1. SiO2 on Si0.75Ge0.25(110) with the in-plane lattice parameter of the Si0.75Ge0.25 fixed to that of Si, Si dangling bond (backed by three Si, a centre of the Pb family) near the interface, 0.7 Å into the Si0.75Ge0.25 from interface 2, total charge 0, reaction: Si-H + HF → Si-F + H2: DFT-HSE06 (remark: one path at one site in one model; an end point may not be fully relaxed; the products have a lower arrangement; not checked against measurements) energy of the final state with respect to the neutral passivated site alone and a free HF molecule 0.80 eV